Calculated properties

Formula & System & Method & Remark & Electromechanical coupling kt² [%] \\
\hline
vacancy-compensated Ca-doped wurtzite GaN (Ca on 18.8% of cation sites, vacancies on 6.25% of N sites) & stress-free, one quasi-random Ga39Ca9N45 cell & PBEsol & not checked against measurements; the gap is narrow, which makes responses unsure & 4.3 \\